Computed values

Crystal & Case & Functional & Remark & Result \\
\hline
ZrO2 (polar orthorhombic Pca2₁) doped with Tb on 12.5% of the cation sublattice and charge-balanced by vacancies on 3.12% of O sites & stress-free, one quasi-random Zr28Tb4O62 cell, single domain, axis 1 the long one and 3 along the polarization as counted from fluorite & DFT (PBEsol) & not checked against measurements; a more distorted form of the stress-free polar phase is lower & piezoelectric strain coefficient d33 -2.3 pm/V; piezoelectric strain coefficient d31 1.4 pm/V; piezoelectric strain coefficient d32 -2.9 pm/V; piezoelectric strain coefficient d15 0.4 pm/V; piezoelectric strain coefficient d24 12.9 pm/V; piezoelectric strain coefficient d33,f of a laterally clamped film, along c -2.84 pm/V \\
Se vacancy near the amorphous Al2O3/monolayer WSe2 interface & 1.6 Å into the monolayer WSe2 from interface 1 & HISS & one site in one model; shallow levels aren't counted; includes a wider rearrangement of the stack & stable charge state with the Fermi level at the VBM of monolayer WSe2 0.00 e; energetically favored charge state for a Fermi energy at the bottom of the conduction band of single-layer WSe2 -1 e \\